MACE-MPA-0+D3(BJ) (machine-learned potential) run on ordered In0.75Ga0.25Te0.375Se0.625 (Pm) finished: lowest zone-center optical phonon frequency (negative if imaginary) = 15.70 cm⁻¹
GGA-PBEsol run on Zr3Fe4Sb2 (P-62m), +3% uniaxial strain along [11-20] (remark: doubtful: the average over energy may be far from the value at the Fermi level itself, and can even change the other way) finished: N(E) within ~0.2 eV of EF = 0.811 states/eV per atom
GGA-PBE run on cubic CsPbBr3 (Pm-3m), +1% biaxial strain in the (111) plane finished: energy difference ΔE with respect to the unstrained lattice = 0.517 meV atom⁻¹, mean in-plane stress σ∥ (positive = tensile) = 0.197 GPa
HSE06 hybrid DFT run on ordered InP0.5Sb0.5 (R3m) finished: theoretical band gap = 0.0 eV